formula, symmetry, system, method, remark, result
C4O2Se4, P21/c, +0.75% biaxial strain in the (010) plane, rVV10, -, calculated lowest direct band-gap energy E_dir 2.307 eV
Rh3IrAl4, No. 123, -, SevenNet-0 (machine-learned potential), without LO-TO splitting, maximum zone-center phonon frequency (no LO-TO splitting) 382 cm-1
NbMoSiC3, P3m1, P3m1 order with 21% unlike pairs, PBEsol, -, enthalpy of formation 0.23 eV/atom
TiSn2S2Te2Se2, No. 12, -, MS1, doubtful, density of states within about 0.2 eV of the Fermi energy 0.230 states/eV per atom
La3TaS7, Cmcm, +1% biaxial strain in the (001) plane, M06-2X, -, calculated lowest direct band-gap energy E_dir 4.467 eV
BeAl2SiN4, No. 121, -, LDA, doubtful, directional harmonic mean hole mass ⟨1/mh*⟩⁻¹ 0.727 m₀
VMnIrAu, Pmmm, -, r2SCAN+rVV10, doubtful, calculated electronic band gap 0.00 eV
RuNiCu5Al, Pmm2, -, MACE-MPA-0 (machine-learned potential), -, volume per atom 12.3 Å^3/atom
CsCl-type ThBi, -, -, PBEsol, -, volume per atom 29.4 Å^3/atom
WC2, No. 166, -, HSE06, -, volume per atom 8.4 Å^3/atom
PbMgPF, P4/nmm, -, LDA, -, C33 74.14 GPa; C44 21.22 GPa; Hill-averaged Poisson ratio 0.319
BaCrS2, No. 129, parallel magnetic moments, HSE06, -, maximum site-projected spin moment 3.546 Bohr magnetons